Calculated properties

r2SCAN+rVV10 predicts that HoErWB6 [P6mm] has a shear modulus of 208 GPa and a Young's modulus of 477 GPa.
DFT (r2SCAN) gives Fe2MnSn [P4/mmm] an energy of formation of 0.07 eV/atom.
DFT (r2SCAN) gives Nb5Rh5GaGe4 [I-4] a mean energy of a set of vacancies of 2.28 eV.
r2SCANh gives Zn15Sn(CN2)16 [C2] a net moment of 0.00 μB/atom.